{"formula": "Cs2HfF6", "sg": "P-3m1", "case": "(10-10) surface, ending in Cs over F, from the bulk band edges", "xc": "HSE06", "ionization potential (IP) [eV]": 8.8}
{"formula": "(10-11)-oriented rhombohedral BiCr3B4O12 surface", "sg": "R32, rhombohedral", "case": "terminated by O over O and B, from the bulk band edges", "xc": "r2SCAN+U", "ionization potential (IP) [eV]": 6.4}
{"formula": "(1 0 0)-oriented inverse spinel Al2NiO4 surface", "sg": "P4_122, tetragonal", "case": "terminated by half a layer of Ni2O4 over NiAl3O4, from the bulk band edges", "xc": "r2SCAN+U", "ionization potential (IP) [eV]": 6.3}
{"formula": "(1 1 0)-oriented cubic Al3GaP4 surface", "sg": "P-43m, cubic", "case": "terminated by Al2P2 over GaAlP2, from the bulk band edges", "xc": "HSE06", "ionization potential (IP) [eV]": 6.1}
{"formula": "(11-20)-oriented hexagonal NiKCl3 surface", "sg": "P6_3cm, hexagonal", "case": "terminated by KCl over 2 Cl, from the bulk band edges", "xc": "r2SCAN+U", "ionization potential (IP) [eV]": 6.5}
{"formula": "(0 0 1)-oriented tetragonal TaCo2LaBa2O8 surface", "sg": "P4/mmm, tetragonal", "case": "terminated by half a layer of La over 2 O, from the bulk band edges", "xc": "r2SCAN", "remark": "The ionisation energy lies outside the usual range, so it may be wrong", "ionization potential (IP) [eV]": 0.9}
{"formula": "Rb2ZnH4", "sg": "Pnma", "case": "(100) surface, ending in Rb over H, from the bulk band edges", "xc": "HSE06", "ionization potential (IP) [eV]": 4.9}
{"formula": "(1 1 0)-oriented tetragonal Al2SiTe surface", "sg": "I-42d, tetragonal", "case": "terminated by Al over SiTe, from the bulk band edges", "xc": "HSE06", "ionization potential (IP) [eV]": 5.3}
{"formula": "(01-12)-oriented rhombohedral PdCa4O6 surface", "sg": "R-3c, rhombohedral", "case": "terminated by half a layer of Ca over O, from the bulk band edges", "xc": "HSE06", "ionization potential (IP) [eV]": 3.6}
{"formula": "CuSb2F12", "sg": "P-1", "case": "(100) surface, ending in F over F, from the bulk band edges", "xc": "HSE06", "ionization potential (IP) [eV]": 11.4}
{"formula": "(01-12)-oriented trigonal In2Bi4S9 surface", "sg": "P-3c1, trigonal", "case": "terminated by S over 2 S, from the bulk band edges", "xc": "HSE06", "ionization potential (IP) [eV]": 5.5}
{"formula": "(1 0 0)-oriented orthorhombic Ag2GeSeS2 surface", "sg": "Cmc2_1, orthorhombic", "case": "terminated by Ag over S, from the bulk band edges", "xc": "HSE06", "ionization potential (IP) [eV]": 6.1}
{"formula": "(1 3 1)-oriented monoclinic Sr6Se5S surface", "sg": "C2/m, monoclinic", "case": "terminated by Sr6Se5S over Sr6Se5S, from the bulk band edges", "xc": "HSE06", "ionization potential (IP) [eV]": 5.1}
{"formula": "In4Sn3O12", "sg": "P1", "case": "(10-4) surface, ending in O over 4 O, from the bulk band edges", "xc": "r2SCAN", "ionization potential (IP) [eV]": 7.2}
{"formula": "(0 1 0)-oriented monoclinic Cs2KRhC6N6 surface", "sg": "P2_1/c, monoclinic", "case": "terminated by N over CN and C, from the bulk band edges", "xc": "r2SCAN", "ionization potential (IP) [eV]": 8.0}
{"formula": "(0 1 0)-oriented triclinic W2TiAlO8 surface", "sg": "P-1, triclinic", "case": "terminated by 2 O over AlTiO2, from the bulk band edges", "xc": "HSE06", "ionization potential (IP) [eV]": 4.4}